Q: What does r²SCAN give for Au6MnGe [#139]?
A: The unscreened plasma energy of free electrons is 5.87 eV, the least unscreened plasma energy over polarisations is 5.06 eV, the plasmonic quality −ε1/ε2 at 633 nm is 0.55, the sunlight absorbed by an opaque piece is 33 %, the daylight through a 10 nm film is 28 % and the width of hyperbolic range is 0.00 eV.

Q: What does r²SCAN give for Dy2ZnS2O14Te2 [#2]?
A: The volume is 13.6 Å³/atom.